At the OFR2 level, B<sub>5</sub>PAsSb<sub>3</sub> (No. 44) (at a pressure of 1 GPa) shows a volume of 15.7 Å3/atom.
According to PBEsol, GeSi<sub>6</sub>C (No. 156) (+0.5% (0001) biaxial strain) has a volume of 18.0 Å3/atom.
At the optPBE-vdW level, intermetallic WMoRuPt (No. 47) shows a volume of 15.3 Å3/atom.
At the r²SCAN level, chalcopyrite ZnSiN<sub>2</sub> (+0.5% (001) biaxial strain) shows a volume of 10.3 Å3/atom.
At the r²SCAN level, magnesium zinc tungsten arsenide (MgZn<sub>2</sub>WAs<sub>4</sub>) (No. 121) shows a volume of 23.8 Å3/atom.
According to SevenNet-l3i5 (machine-learned potential), titanium tungsten vanadium carbide (TiWVC<sub>3</sub>) (No. 156) has a volume of 9.9 Å3/atom.
At the r2SCAN+D3(BJ)-ATM level, Na3HgF6 (R3) shows a volume of 14.1 Å3/atom.
According to r²SCAN, intermetallic TiNb<sub>3</sub> (No. 71) has a volume of 17.8 Å3/atom.